DFT results

Task: estimate the HSE06 on r2SCAN geometries result for glide on (111) with slip vector 1/2[1-10] in SiC (F-43m) (in the shuffle set) (remark: not checked against measurements).
Answer: unstable SFE with both in-plane and out-of-plane relaxation 3830 mJ/m²

Task: estimate the HSE06 on r2SCAN+rVV10 geometries result for boron-doped Al0.67Sc0.33N, hexagonal BN-like polymorph with planarity enforced, 8.33% cation-site doping (clamped to the wurtzite phase's (0001) plane at -2% biaxial strain, one quasi-random Al28Sc16B4N48 cell) (remark: this method missed its lab check).
Answer: computed energy band gap (counting any defect levels) 3.03 eV

Q: What does r2SCAN+rVV10//rev-vdW-DF2 give for the reaction BCl2* → BCl* + Cl* on Mo(110) (remark: not checked against measurements)?
A: The reaction energy for separately adsorbed reactants and products is -1.24 eV.

Task: estimate the rev-vdW-DF2 on r2SCAN+rVV10 geometries result for a single Ru atom on unsupported monolayer hexagonal BN with a six-atom ring hole passivated by 6 H, one per rim atom (remark: not checked against measurements; a lower site may be missing; the atom pulls one of the sheet's from its place; a trap on the path costs more to leave; leaving the opening costs more).
Answer: cross-layer diffusion barrier starting at the landing site 0.37 eV

Task: estimate the r2SCAN+rVV10 result for the reaction B-N + NH3 → B-NH2 + H-N of one molecule with one B-N bond in amorphous BN with sp² bonding (at one 1.47 Å bond picked as typical, with the attacked B bonded to 3 N, and the leaving N to 3 B at angles of 110° and 122° to the bond) (remark: the glass is a bond-switching model; the attacked bond doesn't fully break).
Answer: computed electronic gap of the cell at k = 0 in the transition state (TS) 2.55 eV and computed E_g (supercell, Γ, product state) 2.20 eV

Q: What does ωB97M-V//PBE0-D3(BJ) give for the gas-phase reaction SnMeCl3 → SnCl3 + Me?
A: The bond dissociation energy at 298 K (as an enthalpy) is 286.6 kJ/mol, the ΔG (298 K, 1 bar) is 240 kJ/mol, the ΔG (500 K, 1 bar) is 207 kJ/mol and the ΔG (700 K, 1 bar) is 174 kJ/mol.

Task: estimate the DD-r2SCAN result for the Pt_Si defect in α-quartz SiO2 (in its lowest form at each charge) (remark: a doubtful state; the supercell may bias an open shell's anisotropy; depends on the cell's size; not checked against measurements).
Answer: formation energy shift per percent of tensile biaxial (001) strain, q = -1, at E_F = E_V -124 meV/%, strain derivative of the defect formation energy for uniaxial stress along [100] (tensile strain positive), charge state -1, E_F at the VBM, minimum over defect orientations -87 meV/% and maximum strain derivative of the defect formation energy over orientations, uniaxial tension along [100], charge state -1, Fermi level at the VBM 5 meV/%

Task: estimate the ωB97M-V/SMD//B3LYP-D4 result for the aqueous cleavage of the Si-O bond of Si(OSiH3)2(OH)-OSiH3 (a cluster model of SiO2) by water (helped by acetic acid) (3 further explicit waters, etchant at 1 mol/L, an alternative to the lowest path found, associative path) (remark: this method missed its lab check).
Answer: effective activation Gibbs energy at 25 °C (maximum rise above the lowest preceding minimum, reactants included) 88.1 kJ/mol

Q: What does r2SCAN ΔSCF give for an O atom (neighbours Zn at 1.96 Å (which has 4 O), In at 2.07 Å (5 O), In at 2.12 Å (5 O); 2.57 Å from the defect) at interstitial H (charge -1; as H on metal; nearest metals Zn at 1.7 Å, In at 1.8 Å, Zn at 2.7 Å, Zn at 2.8 Å and Zn at 2.8 Å) in amorphous In-Zn oxide (In:Zn = 1:1) (remark: not checked against measurements; a learned potential made the glass; usually not the lowest form at this charge; without the cell's charged background, about 0.2 eV higher per unit of positive charge)?
A: The XPS chemical shift ΔE_b of the O 1s level relative to its mean in the defect-free film is -0.20 eV.

Q: What does PBEsol ΔSCF on r2SCAN+rVV10 geometries give for a Hf atom (bonded to 3 N and 5 C) of intact adsorbed HfCp(NMe2)3 on Cu(111) (clean surface) (coverage 0.67 per nm²) (remark: not checked against measurements; less sure for a transition metal in a compound)?
A: The core-level Hf 4f7/2 binding-energy shift (relative to Hf bonded to 3 N and 5 C in gaseous HfCp(NMe2)3, after adding the adsorbate-free surface's work function) is 0.64 eV.

Task: estimate the RPBE ΔSCF on r2SCAN+rVV10 geometries result for an O atom (bonded to 3 Ir of the surface) of reacted O3 (split into O2 (on Ir) and O (on Ir)) on bare Ir(111) (coverage 0.98 per nm²) (remark: other products may be lower).
Answer: O 1s binding energy (referenced to the Fermi level, calibrated to one measured line) 530.29 eV

Q: What does r2SCAN molecular dynamics give for one impact of a neutral 14.3 eV Xe atom on bare Pt(111) (incident at 45° from the normal, on a line that passes 1.17 Å from Pt at the top and 1.94 Å from Pt at the top, slab at 0 K, depths below the host's highest atom, negative above it) (remark: one trajectory, not a mean)?
A: The total kinetic energy of the slab atoms after 1.3 fs is 0.00 eV, the total kinetic energy of the slab atoms after 16.5 fs is 0.00 eV, the total kinetic energy of the slab atoms after 30.6 fs is 0.00 eV, the total kinetic energy of the slab atoms after 44.8 fs is 0.00 eV, the total kinetic energy of the slab atoms after 59.1 fs is 0.01 eV and the total kinetic energy of the slab atoms after 74 fs is 0.15 eV.